We ran PBEsol on Si: silicon with 1 Pd and 2 H added, and 1 Si removed, in charge state −1, structure c9ffad and found that its net change in energy since the start is -1.82 eV.